## beta-SiC, Cr replacing C, 1 × 10²⁰ defects per cm³ in the +1 charge state, 3 unpaired spins each, chromium displaced to an interstitial-like position next to its vacated site, excluding scattering by free carriers
PBEsol (partly with r²SCAN force constants) + T-matrix and Boltzmann transport results
remark: the same calculation in r2SCAN missed its lab check on dopants that give free carriers; the defect's scattering is probably a little low; leaves out scattering by the defect's spin or reorientation; may not be converged in the phonon mesh
κL (300 K, boundary MFP 20 nm): 25.2 W/mK
κL (300 K, boundary MFP 100 nm): 47.8 W/mK
κL (300 K, boundary MFP 1000 nm): 71.8 W/mK